Computed values

Calculations on Hf1 Mo2 Nb1 (P4/mmm, #123) with DFT (PBEsol) yield a bulk modulus of 196 GPa.
Calculations on Ag2 Cu1 Rh1 (P4mm, #99) (at the lattice parameters of Ir₂RhCu) with DFT (PBEsol) yield a density of states within about 0.2 eV of the Fermi level of 0.919 states/eV per atom, a mean Fermi velocity of 3.278 10⁵ m/s, a Drude plasma energy (mean over directions) of 5.256 eV, a Drude plasma energy (in the basal plane) of 5.668 eV, a Drude plasma energy (along c) of 4.312 eV and a resistivity times mean free path, ρλ (mean over directions) of 8.645 10⁻¹⁶ Ω m².
With SevenNet-l3i5 (machine-learned potential), we obtain for Co2 In1 Sc1 (Fm3̄m, #225) a volume of 15.0 Å³ per atom.
With hybrid DFT (HSE06), we obtain for Au1 Cu3 Ni2 (P4/mmm, #123) (remark: without LO-TO splitting) a highest zone-center phonon of 251 cm⁻¹.